{"formula": "rhombohedral ZnSc8Hf6N15", "sg": "R-3m", "xc": "r²SCAN, from the optical spectrum", "free-carrier plasma energy [eV]": 4.68}
{"formula": "rhombohedral VSiO3", "sg": "R-3", "case": "temperature: 600", "xc": "HSE", "remark": "without scattering by spins", "lattice contribution to the thermal conductivity at 600 K, maximum over all directions (Boltzmann transport, HSE06) [W/mK]": 14.14, "direction-averaged LTC in the isotopically pure limit at 600 K (phonon BTE at the HSE06 level) [W/mK]": 13.76, "a-axis lattice thermal conductivity at 600 K (BTE, HSE06) [W/mK]": 14.14, "lattice thermal conductivity κb at 600 K from HSE06 BTE calculations [W/mK]": 14.14, "κL along c at 600 K (HSE06, phonon BTE) [W/mK]": 12.94}
{"formula": "triclinic PbHfSiO5", "sg": "P-1", "xc": "r²SCAN", "crystallographic density Dx [g/cm3]": 7.71, "energy above the lowest-energy combination of other phases [meV atom⁻¹]": 23, "cohesive energy of the solid [eV atom⁻¹]": 6.39}
{"formula": "ZnSc5N6", "sg": "R3m", "case": "element: Sc", "xc": "r²SCAN, with a core hole", "mean Sc 2p3/2 BE (with core hole) [eV]": 397.84, "maximum Sc 2p3/2 BE difference between sites [eV]": 0.72}
{"formula": "Ag2NbSbO6", "sg": "R3", "xc": "r²SCAN", "E_form [eV atom⁻¹]": -1.57}
{"formula": "ZnTe", "xc": "r²SCAN+rVV10", "crystallographic density Dx [g/cm3]": 5.70, "cohesive energy of the solid [eV atom⁻¹]": 2.63, "experiment": "density = 5.54 g/cm³ (286 K), cohesive energy = 2.28 eV per atom (heats of formation)"}
{"formula": "HfPdGe", "sg": "F-43m", "xc": "Meep, on r²SCAN with the gap of HSE06", "wire-grid extinction ratio (ER) at λ = 365 nm [dB]": 55.6, "wire-grid transmission for the passed polarisation at 365 nm [%]": 57}
{"formula": "rhombohedral HfGe4S6", "sg": "R3c", "xc": "HSE", "calculated Eg^dir [eV]": 2.02}
{"formula": "ScZr4Os5", "sg": "P4/m", "xc": "r²SCAN", "magnetization M [μ_B/atom]": 0.00}
{"formula": "tetragonal HfMnFe2Co4", "sg": "P4/mmm", "xc": "r²SCAN", "mean atomic volume [Å³ per atom]": 12.6}
{"formula": "cubic LiAuGe2Cl6", "sg": "Pa-3", "case": "window: 120 400", "xc": "r²SCAN", "differential Raman cross-section per unit volume of the most intense peak between 120 and 400 cm⁻¹ [10⁻⁹ per cm and steradian]": 321.2, "total Raman efficiency S_tot in the 120–400 cm⁻¹ window without LO lines [10⁻⁹ per cm and steradian]": 1292.6, "area of the most intense Raman band in the 120–400 cm⁻¹ range as a percentage of the full-spectrum area [%]": 19, "frequency of the highest optical mode at q = 0 neglecting LO–TO splitting [cm⁻¹]": 387}
{"formula": "Rb2CuZnSiAs3", "sg": "Pm", "xc": "an independent-particle absorption spectrum (r²SCAN, shifted to HSE06's gap)", "calculated absorption onset relative to the band gap [eV]": 0.57, "birefringence Δn at 589 nm": 1.653, "refractive index at 589 nm": 3.25}
{"formula": "orthorhombic CsCuO2", "sg": "Cmcm", "case": "temperature: 600, bands: hse06, carriers: holes, doping: 19", "xc": "phonons at Γ and the response to a field (r²SCAN+U)", "total (electronic + ionic) dielectric constant passed to AMSET": 6.9, "polar phonon effective energy ħω_eff [meV]": 20}
{"formula": "monoclinic MgCd2As2O8", "sg": "P2_1/c", "case": "temperature: 300", "xc": "Boltzmann equation in PET-MAD, on a structure that the potential relaxed and DFT didn't", "off-diagonal fraction κOD/κL at room temperature (phonon Boltzmann transport, MLFF) [%]": 50.88, "relative contribution of four-phonon processes to the scattering of heat-carrying modes at room temperature, from the Boltzmann transport equation with a machine-learned potential [%]": 17.8, "phonon MFP at 50% of cumulative κL at room temperature from the Boltzmann transport equation with an MLIP [nm]": 4.1, "κ_lat (a axis, 300 K, MLIP-BTE) [W/mK]": 0.87, "κL along b at room temperature (BTE, MLIP) [W/mK]": 1.06, "κph ∥ c (300 K, BTE, ML potential) [W/mK]": 1.27}
{"formula": "D03 Cu3Al", "xc": "G₀W₀@r²SCAN", "excited-electron lifetime at 2 eV from one-shot GW [fs]": 18.9, "single-shot GW inelastic MFP of excited electrons at 2 eV [nm]": 22.0, "single-shot GW inelastic MFP of excited electrons at 5 eV [nm]": 4.9, "τh at 2 eV (G₀W₀) [fs]": 21.2, "G0W0 hole inelastic mean free path at 2 eV [nm]": 8.7}
{"formula": "V2BeSi3", "sg": "C2221", "case": "(100) surface", "xc": "r²SCAN", "surface energy γ [J/m2]": 2.28}
{"formula": "monoclinic Zn2BeTe3(010) surface", "sg": "Cc", "xc": "r²SCAN", "surface energy γ [J/m2]": 0.35}
{"formula": "LiAl3SiAs2", "sg": "P3m1", "case": "carriers: holes", "xc": "PBEsol, with the gap widened to HSE06's", "ε∞ (scissor-corrected to the HSE06 gap)": 10.4, "ε_static (Eg widened to the HSE06 value)": 12.9}
{"formula": "orthorhombic Ca3Ta2Nb4O12", "sg": "Pmc2_1", "xc": "HSE", "calculated E_gap [eV]": 0.00}
{"formula": "orthorhombic CsCuGeSe3(001) surface", "sg": "P222_1", "xc": "r²SCAN", "surface energy γ [J/m2]": 0.27}
{"formula": "rhombohedral Fe3Ni(24-61) surface", "sg": "R-3m", "xc": "r²SCAN", "work function φ [eV]": 4.16}
{"formula": "orthorhombic ZnSnO2", "sg": "Pca2_1", "case": "wavelength: 589", "xc": "HSE06 with independent particles, at long wavelengths", "static refractive index (HSE06, independent-particle approximation)": 2.09, "Δn(ω→0) (IPA on HSE06 bands)": 0.007}
{"formula": "trigonal NaSbSe2", "sg": "P3_112", "xc": "r²SCAN+rVV10", "calculated E_gap [eV]": 1.21, "experiment": "NaSbSe2 (Fm-3m): band gap = 1.3 eV (298 K, approximate)"}
{"formula": "zinc-blende GaN", "xc": "r²SCAN", "crystallographic density Dx [g/cm3]": 6.09, "energy above the lowest-energy combination of other phases [meV atom⁻¹]": 7, "cohesive energy of the solid [eV atom⁻¹]": 4.43, "experiment": "density = 6.095 g/cm³ (zincblende); GaN (P63mc): cohesive energy = 4.48 eV per atom (printed per chemical bond, four bonds per atom pair)"}
{"formula": "cubic Li3TaTe4", "sg": "P-43m", "xc": "r²SCAN+rVV10", "bulk modulus [GPa]": 9}
{"formula": "cubic Sc3Zn3O(211) surface", "sg": "Fd-3m", "xc": "r²SCAN", "surface energy γ [J/m2]": 1.59}
{"formula": "LaSiN2F", "sg": "C2221", "xc": "r²SCANh", "calculated Eg^dir [eV]": 2.57, "calculated band gap including spin-orbit coupling [eV]": 2.02, "crystallographic density Dx [g/cm3]": 5.20, "energy above the lowest-energy combination of other phases [meV atom⁻¹]": 203}
{"formula": "orthorhombic HfAsTe", "sg": "Immm", "xc": "r²SCAN", "magnetization M [μ_B/atom]": 0.00}
{"formula": "orthorhombic Cs3YBiSb", "sg": "Pbcm", "xc": "r²SCAN", "crystallographic density Dx [g/cm3]": 4.32, "energy above the lowest-energy combination of other phases [meV atom⁻¹]": 11, "cohesive energy of the solid [eV atom⁻¹]": 2.62}
{"formula": "Nb2V4O9", "sg": "Pbcn", "xc": "r²SCAN+U", "E_form [eV atom⁻¹]": -2.61}
{"formula": "tetragonal NiCr2O7(100) surface", "sg": "I4_1/a", "xc": "r²SCAN+U", "ionization energy [eV]": 8.26}
{"formula": "tetragonal Y3S4", "sg": "I4/mmm", "xc": "r²SCAN", "RMS Fermi velocity vF,rms [10⁵ m/s]": 7.39, "a-axis plasma frequency [eV]": 4.04, "plasma frequency along the b axis [eV]": 4.04, "c-axis plasma frequency [eV]": 3.01}